- Hf6Al2CN (C2/m): DFT-r2SCAN formation energy from the elements -0.88 eV/atom
- Ni2Al5 (P63/mmc), Fe substituting for Ni (9-fold site), 1 in 8: DFT (LDA) (remark: doubtful: it includes the strain energy of another functional's geometry) substitution energy E_sub 0.15 eV
- Al4GeO8 (C2/m), Sn_Al defect (6-fold site), sublattice concentration 1/8: PBE+D3(BJ) computed max. energy gap near EF 2.787 eV, computed E_gap (HOMO-LUMO) 0.000 eV
- Sb2Te3, neutral Te vacancy (6-fold site) in a sheet, 35-atom cell: DFT-PBE thickness t measured between outermost atomic centres 7.651 angstrom, average displacement of first-nearest-neighbor atoms away from the defect site -0.077 angstrom, maximum host-atom displacement Δr_max 0.264 angstrom
- CSi4 (C2/m), neutral C_Si defect (site 2 of 4), cell size N_atoms = 30: GFN1-xTB (tight binding) D(E) averaged from about 0.4 eV below to about 0.4 eV above EF 0.083 states/eV per atom
- B2 CaCd (Pm-3m): DFT-PBE D(E) averaged from about 0.4 eV below to about 0.4 eV above EF 0.690 states/eV per atom, free-carrier plasma energy averaged over all directions 6.037 eV, orientation-averaged ρλ product 10.89 10⁻¹⁶ Ω m²
- SnGe(010) slab (Imm2), H-capped slab of thickness 7.2 Å: DFT-HSE06 computed band gap 0.67 eV
- MgGeN2 (P3m1), neutral O_i defect, +1.6% biaxial epitaxial strain on (0001) (ordered-phase indexing), 36-atom simulation cell: DFT-PBEsol maximum host-atom displacement Δr_max 0.603 angstrom